α-Al2O3 (space group R-3c), C on Al's site next to F on O's site, charge +3, spin 1/2, about C1 symmetry
functional: r2SCAN on HSE06 geometries
net spin on all the Al atoms: -0.02 electrons
net spin on all the C atoms: 0.00 electrons
net spin on all the F atoms: 0.00 electrons
net spin on all the O atoms: 1.02 electrons

AlN (aluminum nitride), Al-site Ca (CaAl), charge state 0, total spin 1/2, point group approx. Cs
functional: DFT-HSE06
net spin on all the Al atoms: -0.01 electrons
net spin on all the Ca atoms: 0.05 electrons
net spin on all the N atoms: 0.96 electrons